Simulation summary

[transition-state theory on rev-vdW-DF2//r2SCAN+rVV10] clean (111) facet of Cu, reaction C3H7O* → C3H6O + H* at a full inhibitor layer of isopropanol (bound by iPrOH → C3H7O* + ½ H2; 3.4 per nm²), surface cell area 1.48 nm² (remark: r2SCAN+rVV10 missed its lab check on layers' densities and losses): log10 of the net rate per site in s⁻¹ at 150 °C, ignoring competing reactions = 2.4, log10 of the net rate per site in s⁻¹ at 250 °C, ignoring competing reactions = 4.5, log10 of the net rate per site in s⁻¹ at 350 °C, ignoring competing reactions = 6.0, log10 of the net rate per site in s⁻¹ at 450 °C, ignoring competing reactions = 7.1
[transition-state theory on rev-vdW-DF2//r2SCAN+rVV10] clean (10-10) facet of Ru, reaction MoO2Cl2 → MoO2Cl* + Cl* at a full inhibitor layer of (dimethylamino)trimethylsilane (bound by SiMe3(NMe2) → SiC5H14N* + ½ H2; 2.2 per nm²), less one molecule per cell,, 0.92 nm² supercell, gas pressure 10 Pa (remark: not checked against measurements; its electronic state is in doubt; r2SCAN+rVV10's magnetism here may be an artefact; the product can fall back, so it assumes a further step that takes 1 s; with estimated vibrations): log10 of the net rate per site in s⁻¹ at 250 °C, ignoring competing reactions = 4.1, log10 of the net rate per site in s⁻¹ at 400 °C, ignoring competing reactions = 3.6, log10 of the net rate per site in s⁻¹ at 550 °C, ignoring competing reactions = 3.0